{"formula": "HgZn5Se2Te4", "sg": "P3", "case": "Bi substituting for Se (next to 4 Zn), 25% Bi", "xc": "WC", "calculated largest gap near EF [eV]": 0.399, "calculated gap between the highest occupied and lowest unoccupied levels [eV]": 0.000}
{"formula": "Co2 Ni1 Si5 Ti1", "sg": "P3m1, #156", "case": "neutral vacancy on the Ni sublattice (V_{Ni}), supercell of 36 atoms", "xc": "HSE12s", "density of states N(E) averaged over approximately EF ± 0.4 eV [states/eV per atom]": 0.282}
{"formula": "(110) Heusler ZrNi2Ga surface", "case": "10.7 Å thick film", "xc": "r2SCAN+SOC", "electron work function [eV]": 3.89}
{"formula": "MgZnO2", "sg": "Pmma", "case": "(100) surface, 19.1 Å film", "xc": "HSE12", "remark": "doubtful: it includes the strain energy of another functional's geometry", "E_surf [J/m²]": 0.87}
{"formula": "Ni3C (nickel carbide)", "sg": "R-3c, #167", "case": "substitutional Al on the Ni site (Al_{Ni}), 4.17% Al substitution", "xc": "HISS", "density of states N(E) averaged over approximately EF ± 0.4 eV [states/eV per atom]": 0.295}
{"formula": "H5 K3 Pd1", "sg": "P4/mbm, #127", "case": "neutral vacancy on the H sublattice (V_{H}) (1-fold site), supercell of 36 atoms", "xc": "PBEsol", "calculated gap between the highest occupied and lowest unoccupied levels [eV]": 0.511}
{"formula": "Pt1 Zn7", "sg": "Fm-3m, #225", "case": "substitutional Pd on the Pt site (Pd_{Pt}), 25% Pd substitution", "xc": "HISS", "density of states N(E) averaged over approximately EF ± 0.4 eV [states/eV per atom]": 0.182}
{"formula": "Zr2Co12P7", "sg": "P-6", "case": "Te substituting for P (site 1 of 3), 1 in 14", "xc": "r²SCAN", "density of states N(E) averaged over approximately EF ± 0.4 eV [states/eV per atom]": 0.435, "total spin magnetic moment of the cell [μB]": 14.72, "highest spin moment of any atom [μB]": 1.196}
{"formula": "Cd1 Pb1 Se2", "sg": "P63mc, #186", "xc": "r²SCAN", "average electron effective mass [mₑ]": 0.29}
{"formula": "Sc2CS", "sg": "P63/mmc", "xc": "rev-vdW-DF2", "remark": "doubtful: it includes the strain energy of another functional's geometry", "formation energy per atom [eV/atom]": -1.53}
{"formula": "(11-20) Ba1 Ga1 surface", "sg": "P63/mmc, #194", "case": "11.2 Å thick film", "xc": "PBEsol", "calculated VBM–CBM gap [eV]": 0.00}
{"formula": "AmCl3 (americium(III) chloride)", "sg": "P63/m, #176", "case": "(10-10) surface plane, 12.7 Å thick film", "xc": "GAM", "remark": "doubtful", "electron work function [eV]": 7.09}
{"formula": "Ag1 Ge1 In1 O4", "sg": "I-4, #82", "xc": "SevenNet-l3i5 (machine-learned potential)", "compression modulus [GPa]": 54}
{"formula": "As1 Cd1 Sb1 Sn1", "sg": "R3m, #160", "case": "substitutional Li on the Cd site (Li_{Cd}), 1-in-7 replacement", "xc": "PBEsol", "density of states N(E) averaged over approximately EF ± 0.4 eV [states/eV per atom]": 0.215}
{"formula": "Li2BaAs2", "sg": "I4/mmm", "case": "neutral Li vacancy, 45-atom cell", "xc": "r²SCAN", "average outward breathing displacement of the defect's nearest neighbours [Å]": 0.056, "maximum host-atom displacement [Å]": 0.169}
{"formula": "MnP-type PdSi", "sg": "Pnma", "case": "In substituting for Si, 1 in 16", "xc": "HSE06", "density of states N(E) averaged over approximately EF ± 0.4 eV [states/eV per atom]": 0.219}